First-principles data

According to HISS, C interstitial near the nitrided SiO₂/4H-SiC interface on the polar faces (5.6 Å into the amorphous SiO2 from interface 2, the C face, (000-1), of 4H-SiC against nitrided SiO2, bonded to 2 O + 1 Si at charge +2, bonded to 1 O + 2 Si at charge -2) (remark: one site in one model; includes a wider rearrangement of the stack; not converged with the cell's size; the same calculation in HSE06 missed its lab check) has an effective correlation energy U_eff at charge state +1 of -0.32 eV.